Crystal	Symmetry	Functional	Remark	ΔE_f [eV per atom]
AgBr6KRe	P312	hybrid DFT (HSE06)	-	-0.84
Pt4NiCu4	I4/mmm	DFT (PBEsol)	-	-0.07
Rb2TiBr2Cl4	I4/mmm	DFT (r2SCAN)	-	-2.02
Sr2RhPtN	P4/mmm	hybrid DFT (HSE06)	-	-0.62
Ag2CuMg	Fm-3m	SOGGA	doubtful: it includes the strain energy of another functional's geometry	-0.06
Cd2Se3Zn	Imm2	DFT (r2SCAN)	-	-0.78
Zr2GaC	R-3m	LAK	doubtful: it includes the strain energy of another functional's geometry	-0.78
CuMgRhSn	F-43m	DFT (PBEsol)	-	-0.33